DFT results

PBEsol + non-self-consistent spin-orbit coupling on rescaled r²SCAN geometries predicts that a freestanding 0.98 nm thick membrane with (100) surface orientation, made of triniobium aluminide (Pm-3n, #223) (7 atomic layers thick, with two Al/Nb-terminated surfaces) (remark: functionals differ widely on its moments) has a Fermi-level DOS per atom of 1.41 states/(eV atom).
GGA-PBEsol gives randomly placed Nb atoms on Al sites in NiAl (Pm-3m) (6.1 per 100 lattice sites, or 12% of the Al sites, begun with parallel moments) a Fermi-level DOS per atom of 0.50 states/(eV atom).